Calculations on SiH3(NEt2) adsorbed on fluorinated α-Al2O3(0001), with 15.3 bridging F per nm² (molecularly adsorbed at 0.73 per nm²) with HSE06-D3//r²SCAN+rVV10 (remark: not checked against measurements) yield an adsorption energy (negative if bound) of -0.53 eV.
Calculations on Na-doped Zn₀.₆₇Mg₀.₃₃O in the planar-constrained layered hexagonal phase (4.17% cation substitution, compensating vacancies at 2.08% of O sites) (stress-free, Zn₃₀Mg₁₆Na₂O₄₇ SQS supercell, one configuration) with r²SCAN+rVV10 (remark: not checked against measurements) yield a lattice constant a of 3.461 Å and a lattice constant c of 4.322 Å.
With scalar-relativistic PBE0, we obtain for the magnesium–rhodium neutral-atom pair in isolation (lowest state found, referenced to the free atoms) (remark: not checked against measurements) an interaction energy (0.2 Å apart) of 9896.1 eV, an interaction energy (0.25 Å apart) of 6069.8 eV, an interaction energy (0.3 Å apart) of 3967.6 eV, an interaction energy (0.35 Å apart) of 2745.1 eV, an interaction energy (0.4 Å apart) of 1975.4 eV and an interaction energy (0.45 Å apart) of 1429.2 eV.
Calculations on the asymmetric Σ3 [1-10] tilt boundary of a (110)/(114) bicrystal of bcc W with r2SCAN (remark: this method missed its lab check) yield a grain boundary energy of 2.157 J/m² and an excess volume per area of 0.26 Å.